Simulation summary

boron nitride (F4̄3m, #216), vacant N site next to a Be-for-B substitution, charge +1, spin 1/2, about C3v symmetry, nucleus: Be with 3 N at 1.60 Å, part of the defect, 2.85 Å from the atom with the most spin; DD-PBE0 on HSE06 geometries; isotropic ⁹Be hyperfine coupling a -2.01 MHz; axial ⁹Be hyperfine coupling b (A∥ = a + 2b) -1.61 MHz; quadrupole coupling eQVzz/h of ⁹Be 2.29 MHz; net spin on the atom (in its Voronoi cell) 0.118 electrons
wurtzite AlN (P63mc), Be on Al's site next to Si on Al's site, charge +1, spin 1/2, about Cs symmetry, nucleus: Be with 3 N at 1.70 to 1.78 Å, part of the defect, 2.59 Å from the atom with the most spin; DD-PBE0 on HSE06 geometries; isotropic ⁹Be hyperfine coupling a 1.57 MHz; axial ⁹Be hyperfine coupling b (A∥ = a + 2b) -0.62 MHz; quadrupole coupling eQVzz/h of ⁹Be 2.02 MHz; net spin on the atom (in its Voronoi cell) 0.010 electrons
4H-silicon carbide, Be-for-C substitution, 4H polytype, charge +3, spin 1/2, on the quasi-cubic site of C, about C1 symmetry, nucleus: Be with 3 C at 1.83 to 1.84 Å and 6 Si at 2.24 to 2.37 Å, part of the defect, 3.9 Å from the atom with the most spin; PBEsol on HSE06 geometries; isotropic ⁹Be hyperfine coupling a -10.2 MHz; axial ⁹Be hyperfine coupling b (A∥ = a + 2b) -1.50 MHz; quadrupole coupling eQVzz/h of ⁹Be -0.23 MHz; net spin on the atom (in its Voronoi cell) 0.095 electrons
β-Ga2O3 (C2/m), Be on Ga's site next to Be on Ga's site, charge -1, spin 1/2, on the Ga site with 4 O at a mean 1.84 Å and the Ga site with 4 O at a mean 1.84 Å, about Cs symmetry, nucleus: Be with 4 O at 1.64 to 1.81 Å, part of the defect, 1.81 Å from the atom with the most spin, mean of 2 alike; HSE06; isotropic ⁹Be hyperfine coupling a 3.14 MHz; axial ⁹Be hyperfine coupling b (A∥ = a + 2b) -1.22 MHz; quadrupole coupling eQVzz/h of ⁹Be 0.81 MHz; field-gradient asymmetry η 0.50; net spin on the atom (in its Voronoi cell) -0.008 electrons; net s spin on the atom (in its PAW sphere) -0.002 electrons
sapphire (alumina), Be-for-Al substitution, charge +1, spin 1, about C1 symmetry, nucleus: Be with 3 O at 1.58 to 1.60 Å, part of the defect, 2.8 Å from the atom with the most spin; HSE06; isotropic ⁹Be hyperfine coupling a 0.26 MHz; axial ⁹Be hyperfine coupling b (A∥ = a + 2b) -0.25 MHz; quadrupole coupling eQVzz/h of ⁹Be 2.13 MHz; field-gradient asymmetry η 0.11; net spin on the atom (in its Voronoi cell) -0.003 electrons; net p spin on the atom (in its PAW sphere) -0.002 electrons
gallium nitride, Fe-for-Ga substitution next to a Be-for-Ga substitution, charge 0, spin 3, about C1 symmetry, nucleus: Be with 3 N at 1.71 to 1.72 Å, part of the defect, 3.16 Å from the atom with the most spin; DD-PBE0 on HSE06 geometries (remark: a state with opposed spins is lower; not HSE06's ground state); isotropic ⁹Be hyperfine coupling a -0.43 MHz; axial ⁹Be hyperfine coupling b (A∥ = a + 2b) -0.25 MHz; quadrupole coupling eQVzz/h of ⁹Be 2.07 MHz; net spin on the atom (in its Voronoi cell) 0.021 electrons